First-principles data

At the optB88-vdW level, Ca2NiN2 [C2/m] shows a N(E) within ~0.2 eV of E_F of 0.386 states/eV per atom. According to HSE, intermetallic TaIr7 [Fm-3m, cubic] has a N(E) within ~0.2 eV of E_F of 0.626 states/eV per atom, a Voigt–Reuss–Hill shear modulus of 252.1 GPa, a modulus of elasticity (Hill average) of 618.4 GPa, a second-order elastic constant C11 of 629.6 GPa, a second-order elastic constant C12 of 250.0 GPa and a second-order elastic constant C44 of 304.9 GPa. At the LDA level, NbZr3Ga2 [Fmm2] (remark: doubtful: the average over energy may be far from the value at the Fermi level itself, and can even change the other way) shows a N(E) within ~0.2 eV of E_F of 0.775 states/eV per atom. At the r²SCAN level, intermetallic TaNbZnNi [P4mm, tetragonal] shows a N(E) within ~0.2 eV of E_F of 0.794 states/eV per atom, an average v_F of 3.467 10⁵ m/s, a direction-averaged ω_p of 5.038 eV, an ω_p (basal plane) of 5.116 eV, a ħω_p,c of 4.880 eV and a bulk resistivity × MFP, directional mean of 8.948 10⁻¹⁶ Ω m².